Simulation summary

Task: estimate the PBE0-D3(BJ)//ωB97X-D3(BJ) result for the gas-phase dissociative electron attachment e⁻ + TeH(iPr) → Te(iPr)⁻ + H (remark: not checked against measurements).
Answer: thermochemical threshold at 0 K 0.95 eV

Q: What does ωB97M-V//ωB97X-D3(BJ) give for the gas-phase dissociative ionization e⁻ + SbH2Et → SbHEt⁺ + H + 2 e⁻ (remark: not checked against measurements)?
A: The thermochemical threshold at 0 K is 10.51 eV.

Q: What does r2SCAN-D4//ωB97X-D3(BJ) give for the gas-phase dissociative ionization e⁻ + CoCl2(C2H4) → CoCl(C2H4) + Cl⁺ + 2 e⁻ (remark: not checked against measurements)?
A: The thermochemical threshold at 0 K is 15.86 eV.

Task: estimate the r2SCAN-D4//ωB97X-D3(BJ) result for the gas-phase DEA reaction CuCl(NH₃) + e⁻ → Cu(NH₃) + Cl⁻ (remark: not checked against measurements).
Answer: thermochemical threshold at 0 K 1.44 eV